rhombohedral lanthanum aluminate [R-3c], defect pair of nitrogen on the oxygen site and hafnium on the aluminum site (NO–HfAl), in its lowest form at each charge; DD-r2SCAN (remark: rough, as the host's stress is far from linear; not checked against measurements); pressure coefficient of the (+2/0) transition level relative to the valence band maximum: -3 meV/GPa; pressure dependence of the (+2/0) level depth below EC, d(EC − ET)/dP: -6 meV/GPa